Crystal & Symmetry & System & Functional & Remark & Result \\
\hline
the reaction Si3H8* → SiH3SiH2SiH2* + H* on Si-terminated MnP-type RhSi(011) (axes b < a < c) & - & - & rev-vdW-DF2 & not checked against measurements & reaction energy (each species adsorbed separately) -1.18 eV \\
PH3 on fluorinated monoclinic ZrO2(-111) with 18.0 F/nm² & - & not dissociated, surface concentration 0.75E14 cm-2 & RPBE-D3//r²SCAN+rVV10 & not checked against measurements; the surface is metastable, as it has a lower form; a bond of the surface opens & adsorption energy (negative if bound) -0.44 eV \\
methylated amorphous SiO2 as a model for SiOCH, with 2.8 Si–CH3 nm⁻² and 1.4 OH nm⁻² & - & reaction [C5H9O2]* + Ru(tmm)(CO)3 → [C5H9O2]Ru(tmm)(CO)2* + CO (Ru(tmm)(CO)3 = tricarbonyl(trimethylenemethane)ruthenium) at a full inhibitor layer of pivalic acid (bound by tBuCOOH + OH* → C5H9O2* + H2O; 0.7 per nm²), at a gas pressure of 10 Pa, in a 1.45 nm² simulation cell & transition-state theory on rev-vdW-DF2//r²SCAN+rVV10 & not checked against measurements; an unconfirmed saddle; one patch of a glass that a learned potential made; the slab may have a lower form; with estimated vibrations & log10 of the rate constant of the reaction from the adsorbed state in s⁻¹ (250 °C) -8.0 \\
gas-phase ligand exchange Pt(MeCp)(CH3)3 + AlH(CH3)2 → PtH(MeCp)(CH3)2 + Al(CH3)3 & - & - & transition-state theory with Eckart tunneling on PBE0-D3(BJ)//ωB97X-D3(BJ) & not checked against measurements & log10 of the rate constant in cm³ molecule⁻¹ s⁻¹ (100 °C, high-pressure limit) -20.6; log10 of the rate constant in cm³ molecule⁻¹ s⁻¹ (200 °C, high-pressure limit) -19.7; log10 of the rate constant in cm³ molecule⁻¹ s⁻¹ (300 °C, high-pressure limit) -19.1; log10 of the rate constant in cm³ molecule⁻¹ s⁻¹ (400 °C, high-pressure limit) -18.6 \\
elementary step SiCl3* + * → SiCl2* + Cl* on Rh(211) & - & - & harmonic transition-state theory on RPBE//rev-vdW-DF2 & no saddle was found on the path & log10 of the forward rate constant in s⁻¹ (200 °C) 13.0; log10 of the forward rate constant in s⁻¹ (300 °C) 13.1; log10 of the forward rate constant in s⁻¹ (400 °C) 13.1; log10 of the backward rate constant in s⁻¹ (300 °C, per site at unit coverages) 2.1 \\
dissociative ionization of gas-phase CFCl2I by electron impact to give CFCl2⁺ + I + 2e⁻ & - & - & ωB97M-V//ωB97X-D3(BJ) & - & thermochemical threshold energy at 0 K 9.91 eV \\
one N atom filling a single Ni vacancy 0.5 Å beneath the Ni/Si-terminated (111) facet of NiSi & - & nitrogen atom shifts off its nominal site on relaxing, crystal axes b < a < c & BEEF-vdW on rescaled rev-vdW-DF2 geometries & the same calculation in rev-vdW-DF2 missed its lab check on pure metals & substitution energy (N taken from gaseous NH3 minus 3/2 H2, Ni returned to ferromagnetic solid Ni) 0.77 eV; segregation energy (from the like site 4.0 Å deep, negative if this site is favored) -1.84 eV \\
Σ11 (332)[1-10] symmetric tilt grain boundary in CsCl-type RuAl & - & - & r²SCAN & not checked against measurements & grain boundary energy 1.293 J/m²; excess volume per area 0.24 Å \\
bare monoclinic HfO2(-111) & - & ordered monolayer of the thiol C6H5F9S (R-SH → RS* + H*, R = 1H,1H,2H,2H-perfluorohexyl, H* on a surface anion) & optB88-vdW on rev-vdW-DF2 geometries & this kind of calculation missed its lab check; at one density or more, protons moved, so the layer isn't quite the equation's product & packing density with the lowest energy per molecule (out of 2.29 and 3.44) 2.29 molecules/nm² \\
gaseous B2Cl4 & - & name: diboron tetrachloride & CCSD(T)//ωB97X-D3(BJ) & not checked against measurements & vertical electron affinity 0.19 eV; anion vertical detachment energy 2.22 eV \\
gaseous SiH2Me⁺ & - & singlet, cation of: dihydrido(methyl)silicon & ωB97X-D3(BJ) & - & Hirshfeld charge on the Si atom 0.82 e; Hirshfeld charge on each lone H on the central Si 0.01 e; Hirshfeld charge on the methyl ligand 0.15 e \\
gaseous isopropoxodimethylaluminium dimer ([AlMe2(OiPr)]2) & - & Al atom (bonded to 2 O and 2 C; one of 2 alike), isolated, in vacuum & HSE06 ΔSCF on r²SCAN+rVV10 geometries & its lab check passed, but lacked some of these elements; its calibration, in a metal, may not carry over & core-level Al 2p3/2 binding energy (from the vacuum level, calibrated to one measured line) 78.78 eV \\
removal of CO from gaseous GaF3(CO) to leave GaF3 & - & - & r²SCAN-D4//ωB97X-D3(BJ) & not checked against measurements & bond dissociation energy at 0 K 0.56 eV \\
substitutional hydrogen on an oxygen site, H_O, in amorphous indium gallium zinc oxide (In:Ga:Zn = 10:1:1) & - & - & HISS & a learned potential made the glass; not checked against measurements; leaves out sites that trap nothing; some of its traps are shallow in r2SCAN, and may ionise in a larger cell & standard deviation over sites of the transition level (+1/-1) 0.37 eV; standard deviation over sites of the transition level (+1/-1, after any downhill hop at each charge) 0.33 eV \\
ZrO2 in the tetragonal P42/nmc structure with Ni replacing 6.25% of the cations, charge-balanced by vacancies on 3.12% of the O sites & - & cell and ions relaxed to zero stress, single Zr30Ni2O62 SQS cell & HSE & not checked against measurements; the tetragonal cell is distorted, and is tetragonal only on average & shortest edge of the pseudocubic cell 5.076 Å; middle edge of the pseudocubic cell 5.084 Å; longest edge of the pseudocubic cell 5.169 Å \\
hafnium nitride & Fm-3m, no. 225 & H bound to the Hf vacancy, nearest neighbors of H: 1 N & r²SCAN & - & vibrational energy ħω of H in the fixed host (lowest of three modes) 86 meV; vibrational energy ħω of H in the fixed host (middle of three modes) 86 meV; vibrational energy ħω of H in the fixed host (highest of three modes) 391 meV \\